{"compound": "Ge(111) surface with every top-layer Ge atom singly H-terminated", "system": "reaction Ge-H* + WF6 → Ge-WF5* + HF (ligand exchange on a hydrogen-ended surface), 1.25 nm² cell", "method": "transition-state theory on r2SCAN+rVV10", "remark": "not checked against measurements", "log10 of the number of barrier crossings per second per free site from the gas at 1 Torr, 100 °C": -16.7, "log10 of the number of barrier crossings per second per free site from the gas at 1 Torr, 200 °C": -12.8, "log10 of the number of barrier crossings per second per free site from the gas at 1 Torr, 300 °C": -10.2, "log10 of the number of barrier crossings per second per free site from the gas at 1 Torr, 400 °C": -8.4, "log10(k/s⁻¹) from the adsorbed state at 100 °C": -9.6, "log10(k/s⁻¹) from the adsorbed state at 200 °C": -5.1}
{"compound": "W2C", "space_group": "P-31m", "system": "Y migration by the vacancy mechanism, on W's site, paired with a vacancy of W", "method": "optB86b-vdW on r2SCAN geometries", "remark": "the same calculation in r2SCAN missed its lab check", "diffusion activation energy at constant vacancy concentration [eV]": 2.88}
{"compound": "copper interstitial in amorphous WO3", "system": "Fermi level at mid-gap", "method": "PBEsol on r2SCAN geometries", "remark": "not checked against measurements; a learned potential made the glass", "ground-state charge state [e]": 1}
{"compound": "GaSb", "space_group": "F-43m", "system": "in shear on (001) along [110], other stresses relaxed", "method": "PBEsol", "remark": "not checked against measurements", "engineering shear strain γ at the ideal shear strength [%]": 24.5}